Computed values

## low-density amorphous InGaZnO4 (4.75 g/cm³), O atom (bonded to 1 In, 1 Ga and 2 Zn; 2.67 Å from the defect) at an O vacancy holding one H (charge +1; as H on metal; the missing O was bonded to 2 In, 1 Ga and 1 Zn; nearest metals Ga at 2.0 Å, In at 2.0 Å, In at 2.5 Å, Zn at 2.8 Å and Zn at 3.5 Å)
LAK on r2SCAN geometries results
remark: such values missed their lab check; a learned potential made the glass; the sign means little, as η is near 1
¹⁷O QCC (C_Q): -2.15 MHz

## a-InGaZnO (In:Ga:Zn = 2:1:1), O atom (bonded to 3 In and 1 Zn at 2.10 to 2.27 Å), quenched sample no. 2, free of defects
LAK on r2SCAN geometries results
remark: such values missed their lab check; a learned potential made the glass
¹⁷O QCC (C_Q): -1.79 MHz